RbCs2TeH (space group P4/mmm, #123) by PBEsol => ΔHf -0.69 eV atom⁻¹
NaNS3 (space group R-3c, #167) by PBEsol => DOS near EF (about ±0.2 eV) 0.106 states/eV per atom
ordered Ga0.75Al0.25Sb (space group P-43m, #215), at 8 GPa by r²SCANh => calculated minimum direct band gap 1.363 eV
PdIn2F6 (space group Fm-3m, #225) by LDA => lowest zone-center optical phonon frequency (negative if imaginary) 41.05 cm-1
Ga2SnTe (space group I-42d, #122) by HSE06 => calculated minimum direct band gap 0.560 eV, direction-averaged hole mass mh (harmonic mean) 0.094 m0
AuAg4 (space group Immm, #71) by PBEsol => lowest zone-center optical phonon frequency (negative if imaginary) 55.86 cm-1
YTeBr (space group Pmmn, #59) by r²SCAN+rVV10 => V/N 34.8 Å³ per atom
Au3Cu5 (space group Cmmm), at 6 GPa by r²SCAN+SOC => V/N 13.3 Å³ per atom
HgGeCl6 (space group R-3) by r²SCAN+D3(BJ) => ΔHf -0.83 eV atom⁻¹
VNb5N3 (space group Cm, #8) by PBEsol => lowest zone-center optical phonon frequency (negative if imaginary) 151.5 cm-1, electron-phonon coupling strength λ 0.374, average distance an electron travels between collisions at 300 K 5.276 nm
AgInSn (space group P2/m) by BEEF-vdW => calculated band gap 0.00 eV
TaRh4Al5 (space group P4/mmm, #123) by r²SCAN => ρab (phonon-limited, 300 K) 12.08 micro-ohm cm, c-axis resistivity due to electron-phonon scattering at 300 K 16.68 micro-ohm cm, electron-phonon coupling strength λ 0.195, average distance an electron travels between collisions at 300 K 20.36 nm
FeMnNi (space group I4mm, #107), on the lattice of FePdNi by PBEsol => calculated band gap 0.00 eV
Ag5Pd (space group R32, #155) by PET-MAD-S 1.6 (machine-learned potential) => ΔHf -0.03 eV atom⁻¹
CsRb2MgBr5 (space group Immm), +1.5% biaxial strain in the (100) plane by LDA => calculated minimum direct band gap 3.477 eV
InAl2NAs2 (space group P3m1, #156) by PBEsol+D3(BJ) => V/N 19.6 Å³ per atom